Calculated properties

[r2SCAN+U] Na3Cu2SbO6 (space group C2/m, #12): average Bader charge of Na = 0.87 e, average Bader charge of Cu = 1.16 e, average Bader charge of Sb = 2.97 e, average Bader charge of O = -1.32 e
[r2SCAN meta-GGA] Co5Ni6Pt intermetallic (space group Cmmm, #65): average Bader charge of Co = 0.20 e, average Bader charge of Ni = -0.04 e, average Bader charge of Pt = -0.76 e
[r2SCAN+rVV10] C12H12BN8O4PbRe (space group P-1): average Bader charge of Pb = 1.40 e, average Bader charge of Re = 2.90 e, average Bader charge of B = 2.32 e, average Bader charge of C = 0.61 e, average Bader charge of O = -0.95 e, average Bader charge of N = -1.44 e
[r2SCAN+rVV10] copper titanium telluride CuTi2Te4 (space group Fd-3m, #227): average Bader charge of Cu = 0.22 e, average Bader charge of Ti = 1.47 e, average Bader charge of Te = -0.79 e
[r2SCAN meta-GGA] barium europium niobium oxide Ba2EuNbO6 (space group C2/c, #15): average Bader charge of Ba = 1.58 e, average Bader charge of Eu = 2.05 e, average Bader charge of Nb = 2.86 e, average Bader charge of O = -1.35 e
[r2SCAN meta-GGA] MgNiPt4Ga2 intermetallic (space group P4/mmm, #123): average Bader charge of Mg = 1.64 e, average Bader charge of Ni = 0.29 e, average Bader charge of Pt = -0.87 e, average Bader charge of Ga = 0.77 e
[r2SCAN meta-GGA] scandium zirconium ruthenium boride ScZr2Ru5B2 (space group P4/mbm, #127): average Bader charge of Sc = 1.45 e, average Bader charge of Zr = 1.67 e, average Bader charge of Ru = -0.83 e, average Bader charge of B = -0.33 e
[r2SCAN meta-GGA] NdCuSn intermetallic (space group P6_3mc, #186): average Bader charge of Nd = 1.47 e, average Bader charge of Cu = -0.55 e, average Bader charge of Sn = -0.92 e